Simulation summary

Formula & Symmetry & Case & Functional & Remark & Computed smallest valence-to-conduction band gap at the same k-point [eV] \\
\hline
BaH$_{2}$ & Pnma, #62 & - & PBE & - & 3.397 \\
SnGeSi6 & Pm & +1.5% uniaxial strain along [010] & rSCAN & - & 0.547 \\
HI$_{3}$K$_{4}$ & P4/mmm, #123 & - & PBE0@PBE & - & 5.186 \\
BaClBr & P4/nmm & - & GW (G0W0@PBE) & doubtful: differences from other cells or methods may come from unequal k-meshes, smearings or other settings & 6.591 \\